[r2SCAN+rVV10] layered perovskite Sr4Ti3O10 (Ruddlesden-Popper type) with Pb occupying 1 of the Sr sites in every 2 formula units, stress-free, space group P1 (remark: not checked against measurements): effective coordination number of Pb = 7.2, maximum Pb displacement from the ideal position = 0.19 Å, mean bond distance around Ti = 1.951 Å, min. Ti bond length = 1.874 Å, effective coordination number of Ti = 6, maximum Ti displacement from the ideal position = 0.05 Å